Calculated properties

We ran DFT-PBEsol on monoclinic Ga4Al4N7P [Cm] (-2.4% equibiaxial strain in (010)) and found that its calculated smallest direct gap is 0.362 eV.
When chalcopyrite CuGaTe2 [I-42d] (-1.6% biaxial strain in the (001) plane) is calculated with PBE0, the calculated smallest direct gap is 1.745 eV. As measured, unstrained CuGaTe2 (chalcopyrite, I-42d) has a band gap of 1.18 eV.
When monoclinic calcium orthosilicate [P21/c] is calculated with PBE0, the calculated smallest direct gap is 7.298 eV.
We ran DFT-PBEsol on SnO2 [P42/nmc] and found that its calculated smallest direct gap is 1.035 eV. When SnO2 (P42/mnm) is measured, the band gap is 3.5 eV (n-type electrode).
When Al5Sb3As2 [I-4m2] is calculated with LAK, the calculated smallest direct gap is 1.366 eV.
When BaLaAlO4 [I4mm] is calculated with HSE06@PBE, the calculated smallest direct gap is 4.718 eV.
When TiSiO4 [Cmmm] (+1.5% biaxial strain in the (001) plane) is calculated with DFT (LDA), the calculated smallest direct gap is 1.029 eV.
We ran GW (G0W0@PBEsol) on hexagonal ScTlS2 [P63/mmc] (+2.4% equibiaxial strain in (10-10)) and found that its calculated smallest direct gap is 2.790 eV.